Simulation summary

Crystal; Symmetry; System; Theory; Remark; Result
hydrogen-passivated silicon (001) 2×1 surface having SB steps without rebonded edge atoms; -; reaction SiH3(g) + H* → SiH4(g) (abstraction by a radical) at a surface Si atom at a step's edge, 4.73 nm² surface cell; transition-state theory on HSE06-D3(BJ)//r2SCAN+rVV10 with a ωB97M-V cluster correction; "r2SCAN+rVV10 missed its lab check on barriers; a barrierless path may exist"; "log10 of the gas-surface reaction rate in s⁻¹ per free site at a reactant gas pressure of 1 Torr and 400 °C 4.4; log10 of the gas-surface reaction rate in s⁻¹ per free site at a reactant gas pressure of 1 Torr and 600 °C 4.3; log10 of the gas-surface reaction rate in s⁻¹ per free site at a reactant gas pressure of 1 Torr and 800 °C 4.2; log10 of the gas-surface reaction rate in s⁻¹ per free site at a reactant gas pressure of 1 Torr and 1000 °C 4.3"
antipolar orthorhombic (Pbca) ZrO2 with La on 12.5% of the cation sites and compensating vacancies on 3.12% of the O sites, with the dopants filling adjacent cation planes in turn, normal to the polar phase's b axis; -; Zr28La4O62 cell at its equilibrium lattice parameters; r2SCAN+rVV10; -; "mean Bader charge on La atoms 2.13 e; mean Bader charge on Zr atoms 2.68 e; mean Bader charge on O atoms -1.35 e"
thermally activated (plasma-free) ALD of CoSi2 on CoSi2(111) with Si termination, half-cycles in the order Co(CO)3(NO), SiH2Cl2; -; doses: 10 Pa for 2 s then 100 Pa for 10 s, with 5 s purges; a mean-field microkinetic model on r2SCAN+rVV10//rev-vdW-DF2 (worse than guessing on published processes); "this model missed its lab check; the model has no sink for the precursor's carbon, so any that stays limits growth; saturation is unsure, as dense layers rebuild the surface; no growth of CoSi2, with solid Si3N4 favoured; that may be false, as this functional puts deposition too far uphill; not yet steady"; "net per-cycle Co growth at 300 °C 0.024 atoms/nm²; net per-cycle Si growth at 300 °C 0.022 atoms/nm²; net per-cycle Co growth at 400 °C 0.0084 atoms/nm²; net per-cycle Si growth at 400 °C 0.026 atoms/nm²"
reaction Al(CH3CH(CH2)CH3)2(iPr-amd)* → Al(CH3CH(CH2)CH3)(iPr-amd)* + CH3CH(CH2)CH3* on Al/Co-terminated CoAl(110); -; iPr-amd: N,N'-diisopropylacetamidinate; rev-vdW-DF2; further bonds break past the saddle; "TS Al···C distance (bond cleavage) 3.04 angstrom; imaginary frequency of the transition state (magnitude, rigid slab) 83 cm-1; net adsorbate charge at the transition state from Bader analysis -0.39 e; ZPVE correction to the forward barrier height -0.05 eV"
molybdenum; Im-3m; stretched along [100] with all other stress components relaxed to a constant 8 GPa hydrostatic pressure, stress and strain in excess of their hydrostatic values; r²SCAN; -; "transverse strain perpendicular to the loading direction and to [010] at 1% tensile strain -0.3 %; transverse strain perpendicular to the loading direction and to [010] at 2.5% tensile strain -0.6 %; transverse strain perpendicular to the loading direction and to [010] at 5% tensile strain -1.2 %; transverse strain perpendicular to the loading direction and to [010] at 7.5% tensile strain -1.9 %; transverse strain perpendicular to the loading direction and to [010] at 10% tensile strain -2.5 %; transverse strain perpendicular to the loading direction and to [010] at 12.5% tensile strain -3.3 %"
non-polar Pbcn phase of HfO2 with 6.25% of the cations replaced by Si; -; in-plane cell vectors of the polar phase's (111) plane scaled by +2% biaxial strain, own orientation of lowest energy, one special quasi-random Hf30Si2O64 cell; r2SCAN+rVV10; not checked against measurements; "short lattice constant of the pseudocubic cell 4.948 angstrom; intermediate pseudocubic lattice parameter 5.127 angstrom; longest pseudocubic lattice parameter 5.529 angstrom"
amorphous indium gallium zinc oxide with an atomic ratio of In:Ga:Zn = 5:1:6; -; "Zn atom (bonded to 4 O; 3.35 Å from the defect) at an O vacancy holding one H (charge +1; as H on metal; the missing O was bonded to 1 In, 1 Ga and 1 Zn; nearest metals Zn at 1.8 Å, Ga at 2.0 Å, In at 2.7 Å, Zn at 3.3 Å and Zn at 3.4 Å)"; HSE06 on r2SCAN geometries; "such values missed their lab check; a learned potential made the glass"; ⁶⁷Zn quadrupole coupling constant (C_Q) 23.1 MHz
gaseous RhHF2; -; name: difluorohydridorhodium; binary-encounter-Bethe (BEB) theory on Hartree-Fock orbitals with an ωB97M-V threshold; "not checked against measurements; Hartree-Fock's electronic state may differ from DFT's"; "total EI cross section (12 eV) 0.0294 Å²; total EI cross section (15 eV) 0.180 Å²; total EI cross section (20 eV) 1.13 Å²; total EI cross section (30 eV) 3.22 Å²; total EI cross section (50 eV) 5.31 Å²; total EI cross section (70 eV) 6.14 Å²"
Ni atom at the [1-210]-axis symmetric tilt grain boundary on the (10-12) plane of hcp Ru; -; one solute per 0.69 nm² of boundary area; r²SCAN; not checked against measurements; ΔE_seg,FS from substitutional bulk Ru, solute in as-cleaved position, negative if bound -0.43 eV
reaction Co(CH3)Cl* + H* → CoCl* + CH4* on the Co(0001) surface; -; -; optB88-vdW//rev-vdW-DF2; "the same calculation in rev-vdW-DF2 missed its lab check; the saddle is only one stage's, and another may be higher; DFT didn't follow the whole path"; Ea relative to separately adsorbed reactants 0.79 eV
amorphous Si42C10O64 cell representing H-free SiOC with 9 at.% C; -; one NO molecule, bottleneck of a single cell, ring of 6 Si + 1 C + 5 O, center 1.6 Å from nearest unperturbed host atom, min. contact O–O 2.27 Å; r2SCAN on r2SCAN+rVV10 geometries; "not checked against measurements; the glass is a bond-switching model; the search can miss sites where the gas takes an electron or reacts"; "permeation energy barrier ΔE_perm (top of the easiest pathway through the glass, with the free gas as zero) 2.36 eV; energy barrier for diffusion along the easiest path through the glass (highest point minus lowest-energy site) 2.49 eV"
low-density amorphous InGaZnO4 (4.75 g/cm³); -; "O atom (neighbours Zn at 1.90 Å (which has 4 O), Zn at 1.95 Å (4 O), In at 2.08 Å (5 O), Zn at 2.15 Å (3 O); 3.63 Å from the defect) at an O vacancy holding one H (charge +1; as H on metal; the missing O was bonded to 2 In and 1 Ga; nearest metals Ga at 1.9 Å, In at 2.4 Å, In at 2.9 Å, Zn at 3.3 Å and Zn at 4.0 Å)"; r²SCAN; "such values missed their lab check; a learned potential made the glass; the sign means little, as η is near 1"; "¹⁷O quadrupolar coupling constant C_Q -2.33 MHz; ηQ 0.98"
isolated Ru adatom on Ta(110) with 25% Sb in the top layer; -; -; transition-state theory on r2SCAN+rVV10; "not checked against measurements; probably depends on the cell's size; the added element's arrangement is assumed; the prefactor is assumed, and may be tenfold off"; "per-path rate constant for adatom exchange with a surface atom at 25 °C 4300 s⁻¹; per-path rate constant for adatom exchange with a surface atom at 100 °C 250000 s⁻¹; per-path rate constant for adatom exchange with a surface atom at 250 °C 2.6e+07 s⁻¹; per-path rate constant for adatom exchange with a surface atom at 400 °C 3.5e+08 s⁻¹"
gas-phase dissociative ionization e⁻ + Mo(NtBu)Cl2 → MoCl2 + NtBu⁺ (rearranged) + 2 e⁻; -; -; ωB97M-V//ωB97X-D3(BJ); not checked against measurements; 0 K thermochemical limit for the reaction 10.79 eV
gas-phase reaction In(SiMe3)3 → In(SiMe3)2 + SiMe3; -; -; a collision-limit estimate on r2SCAN-D4//PBE0-D3(BJ); not checked against measurements; "log10 of an upper bound on the high-pressure rate constant in s⁻¹ at 200 °C -5.8; log10 of an upper bound on the high-pressure rate constant in s⁻¹ at 300 °C -1.3; log10 of an upper bound on the high-pressure rate constant in s⁻¹ at 400 °C 1.8"
Zr2PbC MAX phase; -; crystal structure from r2SCAN; PBEsol; -; "a-axis ρ₀λ figure of merit in the constant-mean-free-path approximation 11.0 ×10⁻¹⁶ Ω m²; ρλ along the c axis at constant λ 33.6 ×10⁻¹⁶ Ω m²; resistivity-mean free path product ρλ in the constant-λ approximation (from the orientationally averaged conductivity) 14.2 ×10⁻¹⁶ Ω m²"
Au self-diffusion along the Σ11 (113)[1-10] symmetric tilt grain boundary in fcc Au; -; -; r²SCAN; this method missed its lab check; "energy of formation of an Au vacancy 0.44 eV; energy of formation of an Au self-interstitial 1.75 eV"
dried amorphous SiO2, with strained, exposed Si and 1.4 free OH per nm²; -; Hf atom (bonded to 4 F, and to 3 O of the surface) of intact adsorbed HfF4, coverage 0.69 per nm²; HSE06 ΔSCF on r2SCAN+rVV10 geometries; "its lab check passed, but had no case like this; one small patch, and a learned potential made the glass; the surface is metastable, as it has a lower form; partly dissociated, with a bond stretched by over 18%; its calibration, in a metal, may not carry over; at best metastable, as a reacted form is lower; less sure for a transition metal in a compound"; Hf 4f7/2 XPS peak position on a binding-energy scale zeroed at the adsorbate-free surface's vacuum level and calibrated with one measured line 23.87 eV
surface reaction MoO2(NH2)Cl2(ads) → MoO2(HCl)(NH)Cl(ads) on Mo/N-terminated β-Mo2N(001); -; -; rev-vdW-DF2; this method missed its lab check; Ea from the adsorbed reactant 1.44 eV
Cu occupying Mo sites at the (211) twin boundary of C11b MoSi2; -; one solute per 0.85 nm² of GB, occupying the Mo site that is most compressed; r²SCAN; not checked against measurements; E_seg relative to a substitutional site in bulk MoSi2 (negative if bound) -0.67 eV
gas-phase dissociative electron attachment e⁻ + HfCpH2 → HfH2 + Cp⁻; -; -; PBE0-D3(BJ)//ωB97X-D3(BJ); not checked against measurements; 0 K thermochemical limit for the reaction 3.03 eV
pair of neutral Mn and Y atoms in vacuum; -; head-on impact, CM-frame energies, lowest electronic state obtained; scalar-relativistic MP2; "not checked against measurements; far from CCSD(T), as second order isn't enough"; "distance of closest approach r0 at E = 3 eV 1.443 angstrom; distance of closest approach r0 at E = 10 eV 1.355 angstrom; distance of closest approach r0 at E = 30 eV 1.213 angstrom"
uncovered (111) face of copper; -; "O atom (in O2S; bonded to S, and to Cu of the surface; one of 2 alike) of reacted SO2Cl2 (split into O2S (on Cu) and 2 × Cl (on Cu)), adsorbate coverage of 1.14 per nm²"; PBEsol ΔSCF on r2SCAN+rVV10 geometries; "its lab check passed, but had no case like this; other products may be lower"; O 1s BE (vs. EF, one-point calibration to experiment) 530.95 eV
DB_N (back bonds to two Si) near the Si(110)/SiO2 interface (nitrided SiO2); -; 0.3 Å into the amorphous SiO2 from interface 2, total charge +1, reaction: N-H → bare N + H in a nearby bond; r²SCAN; "one path at one site in one model; a carrier stays in the bands, so the reacting atoms have another charge; only H's modes are counted; not checked against measurements"; "zero-point energy contribution to the forward reaction barrier for hydrogen (¹H) -0.173 eV; zero-point energy correction to the forward activation energy, with deuterium -0.123 eV; zero-point correction to the reverse barrier with hydrogen -0.079 eV; ZPE correction to the reverse activation energy (D) -0.056 eV; change in reaction energy due to zero-point energy, for hydrogen -0.094 eV; ZPE correction to the reaction energy (D) -0.067 eV"